According to DFT (PBEsol), Zn2SeO (P-4m2) (remark: doubtful: the cell and its end members may not have kept one structure) has an E_mix (ref. ZnSe and ZnO, both F4̄3m) of 158.2 meV per atom.

According to DFT (PBEsol), Zn4SeO3 (P-43m) has an E_mix (ref. ZnSe and ZnO, both F4̄3m) of 131.1 meV per atom.